Calculated properties

We ran Tersoff (force field) on ordered Si$_{0.5}$Ge$_{0.5}$ (No. 187) (+1% biaxial strain in the (0001) plane) and found that its volume is 21.6 Å³/atom.

We ran r2SCAN on AlNaPH (No. 186) (remark: without LO-TO splitting) and found that its highest zone-center phonon is 1671 cm-1.

When LZC (No. 148) is calculated with r2SCAN+D3(BJ), the hole mass (harmonic mean over directions) is 1.491 m_e.

When Al$_{4}$NbZr (No. 216) is calculated with SCAN, the density of states within about 0.2 eV of the Fermi level is 0.364 states/eV per atom.